First-principles data

According to r2SCAN-D4/SMD//B3LYP-D4, the aqueous cleavage of the In-P bond of InCl2(H2O)-PH2 (a cluster model of InP) by HBr (3 further explicit waters, etchant at 1 mol/L, its parts already together, a path on which the metal first binds the new group) (remark: this method missed its lab check; includes the metal's uptake of water; the metal may hold too few waters) has a Gibbs energy of the product complex relative to the separated reactants (25 °C) of -23.6 kJ/mol.
According to ωB97M-V/C-PCM//B3LYP-D4, water attack on the SiN_x model cluster SiF3-NHSiH3 in the aqueous phase with rupture of the Si–N bond (associative mechanism, in pure water, 3 extra water molecules treated explicitly) (remark: this method missed its lab check) has a Gibbs energy of the product complex relative to the separated reactants (25 °C) of -45.2 kJ/mol.
According to r2SCAN-D4/SMD//B3LYP-D4, the aqueous cleavage of the Si-O bond of Si(OH)3-OCH3 (a cluster model of deposited SiO2) by HF2⁻ (3 further explicit waters, etchant at 1 mol/L, associative path) (remark: this method missed its lab check) has a Gibbs energy of the product complex relative to the separated reactants (25 °C) of -15.4 kJ/mol.
At the PBE0-D3(BJ)/SMD//B3LYP-D4 level, the aqueous cleavage of the Sb-O bond of Sb(OH)2-OSb(OH)2 (a cluster model of the native oxide of a III-V compound of Sb) by water (associative mechanism, in pure water, 3 extra water molecules treated explicitly) (remark: this method missed its lab check) shows a Gibbs energy of the product complex relative to the separated reactants (25 °C) of 12.5 kJ/mol.
According to LC-ωPBE-D3(BJ)/SMD//B3LYP-D4, Si–O bond cleavage in Si(OSiH3)(OH)2-OSiH3 (a cluster model of SiO2) by H2O2 in aqueous solution with the reagent's O–O bond left intact (3 additional explicit water molecules, 1 M etchant, associative mechanism) (remark: this method missed its lab check) has a Gibbs energy of the product complex relative to the separated reactants (25 °C) of 53.3 kJ/mol.
According to ωB97M-V/SMD//B3LYP-D4, the breaking of the silicon–silicon bond in Si(SiH3)(SnH3)(OH)-SiH3 (a molecular model of SiGeSn) by the F⁻ ion in water (3 additional explicit water molecules, 1 M etchant, associative mechanism) (remark: this method missed its lab check) has a Gibbs energy of the product complex relative to the separated reactants (25 °C) of -54.2 kJ/mol.
At the PBE0-D3(BJ)/SMD//B3LYP-D4 level, the Ge(SiH3)(OH)2-SiH3 + H2O2 reaction in water (Ge–Si bond oxidation, cluster model of SiGe) (1 further explicit water, etchant at 1 mol/L, multistep oxidation) (remark: this method missed its lab check) shows a Gibbs energy of the product complex relative to the separated reactants (25 °C) of -424.2 kJ/mol.
At the ωB97M-V/SMD//B3LYP-D4 level, the aqueous cleavage of the Si-O bond of Si(OH)3-OH by HF with acetic acid (3 additional explicit water molecules, 1 M preassociated etchant, associative pathway) (remark: this method missed its lab check) shows a Gibbs energy of the product complex relative to the separated reactants (25 °C) of -6.1 kJ/mol.
According to ωB97M-V/C-PCM//B3LYP-D4, the aqueous cleavage of the B-N bond of B(OH)2-NHB(NH2)2 (a cluster model of boron nitride) by H3PO4 (3 additional explicit water molecules, 1 M etchant, associative mechanism) (remark: this method missed its lab check) has a Gibbs energy of the product complex relative to the separated reactants (25 °C) of -29.7 kJ/mol.
At the r2SCAN-D4/SMD//B3LYP-D4 level, the Si(OSiH3)F2-OSiH3 + HF2⁻ + NH4⁺ reaction (aqueous, Si-O cleavage, SiO2 cluster model) (3 additional explicit water molecules, 1 M preassociated etchant, associative pathway) (remark: this method missed its lab check) shows a Gibbs energy of the product complex relative to the separated reactants (25 °C) of -8.1 kJ/mol.
According to r2SCAN-D4/SMD//B3LYP-D4, water attack on the SiN_x model cluster Si(NH2)2F-NHSiH3 in the aqueous phase with rupture of the Si–N bond (1 further explicit water, in pure water, associative path) (remark: this method missed its lab check) has a Gibbs energy of the product complex relative to the separated reactants (25 °C) of -62.8 kJ/mol.
According to r2SCAN-D4/SMD//B3LYP-D4, the aqueous cleavage of the Si-O bond of Si(OSiH3)2(OH)-OSiH3 (a cluster model of SiO2) by water (3 further explicit waters, in pure water, associative path) (remark: this method missed its lab check) has a Gibbs energy of the product complex relative to the separated reactants (25 °C) of 18.7 kJ/mol.
At the LC-ωPBE-D3(BJ)/SMD//B3LYP-D4 level, Ge-Si bond breaking by OH⁻(aq) in SiGe modeled as a GeH2(OH)-SiH3 cluster (3 additional explicit water molecules, 1 M etchant, associative mechanism) (remark: this method missed its lab check) shows a Gibbs energy of the product complex relative to the separated reactants (25 °C) of 3.4 kJ/mol.
At the LC-ωPBE-D3(BJ)/SMD//B3LYP-D4 level, the aqueous cleavage of the Si-Si bond of Si(OH)3-SiH3 (a cluster model of silicon) by HF (4 further explicit waters, etchant at 1 mol/L, associative path) (remark: this method missed its lab check) shows a Gibbs energy of the product complex relative to the separated reactants (25 °C) of -100.2 kJ/mol.
According to r2SCAN-D4/SMD//B3LYP-D4, the aqueous cleavage of the Si-O bond of Si(OSiH3)3-OH (a cluster model of SiO2) by HF2⁻ with NH4⁺ (3 further explicit waters, etchant at 1 mol/L, its parts already together, associative path) (remark: this method missed its lab check) has a Gibbs energy of the product complex relative to the separated reactants (25 °C) of 0.5 kJ/mol.
According to DLPNO-CCSD(T)/CBS//B3LYP-D4 plus ωB97M-V/SMD solvation, aqueous-phase Si–H scission of Si(OH)F2-H by the OH⁻ ion (3 additional explicit water molecules, 1 M etchant, associative mechanism) (remark: this method missed its lab check) has a Gibbs energy of the product complex relative to the separated reactants (25 °C) of -140.8 kJ/mol.
At the PBE0-D3(BJ)/SMD//B3LYP-D4 level, aqueous acid attack by H3O⁺ on cluster-modeled GeO2 (GeCl2(OH)-OGeH3) with hydrolytic Ge-O bond rupture (3 additional explicit water molecules, 1 M etchant, associative mechanism) (remark: this method missed its lab check) shows a Gibbs energy of the product complex relative to the separated reactants (25 °C) of 30.7 kJ/mol.
At the LC-ωPBE-D3(BJ)/SMD//B3LYP-D4 level, the aqueous cleavage of the Si-Si bond of Si(OH)-Si under the dimer of a nine-atom cage cut from Si(100) and capped with H (a cluster model of silicon) by F⁻ (3 further explicit waters, etchant at 1 mol/L, associative path) (remark: this method missed its lab check) shows a Gibbs energy of the product complex relative to the separated reactants (25 °C) of -36.6 kJ/mol.
According to DLPNO-CCSD(T)/CBS//B3LYP-D4 plus ωB97M-V/SMD solvation, the aqueous-phase reaction of F⁻ with Si(OH)3-SiH3 (Si cluster model) that breaks the Si-Si bond (3 additional explicit water molecules, 1 M etchant, associative mechanism) (remark: this method missed its lab check) has a Gibbs energy of the product complex relative to the separated reactants (25 °C) of -84.9 kJ/mol.
According to ωB97M-V/C-PCM//B3LYP-D4, Ge–O bond cleavage in Ge(OH)3-OGeH3 (a cluster model of GeO2) by H2O2 in aqueous solution with the reagent's O–O bond left intact (3 additional explicit water molecules, 1 M etchant, associative mechanism) (remark: this method missed its lab check) has a Gibbs energy of the product complex relative to the separated reactants (25 °C) of 36.9 kJ/mol.
At the r2SCAN-D4/SMD//B3LYP-D4 level, the OH⁻-induced cleavage in water of the Si-Si bond in the SiF-Si dimer of a silicon cluster model (a nine-atom Si(100) cage plus H caps) (3 additional explicit water molecules, 1 M etchant, associative mechanism) (remark: this method missed its lab check) shows a Gibbs energy of the product complex relative to the separated reactants (25 °C) of -108.5 kJ/mol.
According to r2SCAN-D4/SMD//B3LYP-D4, Si–Si bond cleavage by aqueous HF2⁻ at the (100)-like Si(OH)2-Si edge site of the H-terminated Si10 cage cluster (3 additional explicit water molecules, 1 M etchant, associative mechanism) (remark: this method missed its lab check) has a Gibbs energy of the product complex relative to the separated reactants (25 °C) of -81.1 kJ/mol.
At the ωB97M-V/SMD//B3LYP-D4 level, the aqueous cleavage of the In-O bond of [In(OH)3-OSi(OH)3]⁻ (a cluster model of a silicate of In) by F⁻ (3 further explicit waters, etchant at 1 mol/L, a path on which the metal first binds the new group) (remark: this method missed its lab check; continuum solvation is poor at so high a charge; includes the metal's uptake of water; the metal may hold too few waters; forms with a further bridge, which can be much lower, were left out) shows a Gibbs energy of the product complex relative to the separated reactants (25 °C) of 21.4 kJ/mol.
According to PBE0-D3(BJ)/SMD//B3LYP-D4, the aqueous cleavage of the Si-Si bond of Si(AsH2)(SiH3)(OH)-SiH3 (a cluster model of silicon with arsenic) by OH⁻ (3 additional explicit water molecules, 1 M etchant, associative mechanism) (remark: this method missed its lab check) has a Gibbs energy of the product complex relative to the separated reactants (25 °C) of -80.3 kJ/mol.
At the LC-ωPBE-D3(BJ)/SMD//B3LYP-D4 level, Si-N bond breaking by aqueous N(CH3)4⁺/OH⁻ etchant in the Si nitride model cluster Si(NH2)2(OH)-NHSiH3 (3 additional explicit water molecules, 1 M preassociated etchant, associative pathway) (remark: this method missed its lab check) shows a Gibbs energy of the product complex relative to the separated reactants (25 °C) of -26.2 kJ/mol.
At the ωB97M-V/SMD//B3LYP-D4 level, the Si(OSiH3)2(NH2)-NHSiH3 + OH⁻ reaction in water (Si–N cleavage, silicon oxynitride cluster model) (3 additional explicit water molecules, 1 M etchant, associative mechanism) (remark: this method missed its lab check) shows a Gibbs energy of the product complex relative to the separated reactants (25 °C) of -18.1 kJ/mol.
According to ωB97M-V/SMD//B3LYP-D4, the aqueous cleavage of the Si-O bond of Si(C2H5)(OH)2-OSiH3 (a cluster model of a low-k film or a silane's monolayer) by HF with H3O⁺ (3 additional explicit water molecules, 1 M preassociated etchant, associative pathway) (remark: this method missed its lab check) has a Gibbs energy of the product complex relative to the separated reactants (25 °C) of 13.0 kJ/mol.
At the ωB97M-V/SMD//B3LYP-D4 level, the cleavage of the Si–H bond in Si(SiH3)F2-H (Si cluster model) by aqueous HF2⁻ (3 additional explicit water molecules, 1 M etchant, associative mechanism) (remark: this method missed its lab check) shows a Gibbs energy of the product complex relative to the separated reactants (25 °C) of -119.1 kJ/mol.
According to LC-ωPBE-D3(BJ)/SMD//B3LYP-D4, rupture of the Si–O bond of Si(OSiH3)F2-OSiH3 (a molecular model of SiO2) by F⁻-assisted water attack in aqueous medium (3 additional explicit water molecules, 1 M etchant, associative mechanism) (remark: this method missed its lab check) has a Gibbs energy of the product complex relative to the separated reactants (25 °C) of 24.2 kJ/mol.
At the ωB97M-V/SMD//B3LYP-D4 level, the aqueous-phase reaction of H3PO4, aided by H3O⁺, with the silicon nitride model compound Si(NH2)3-NHSiH3 to break the Si–N bond (3 additional explicit water molecules, 1 M preassociated etchant, associative pathway) (remark: this method missed its lab check) shows a Gibbs energy of the product complex relative to the separated reactants (25 °C) of -127.9 kJ/mol.
At the ωB97M-V/SMD//B3LYP-D4 level, B-N bond breaking by HF2⁻(aq) in SiBN modeled as a B(OH)2-NHSiH3 cluster (3 additional explicit water molecules, 1 M etchant, associative mechanism) (remark: this method missed its lab check) shows a Gibbs energy of the product complex relative to the separated reactants (25 °C) of 8.5 kJ/mol.
At the DLPNO-CCSD(T)/CBS//B3LYP-D4 plus ωB97M-V/SMD solvation level, the cleavage of the Si–O bond of Si(OH)F2-OH by HF in the presence of H3O⁺ in water (3 additional explicit water molecules, 1 M preassociated etchant, associative pathway) (remark: this method missed its lab check) shows a Gibbs energy of the product complex relative to the separated reactants (25 °C) of 22.5 kJ/mol.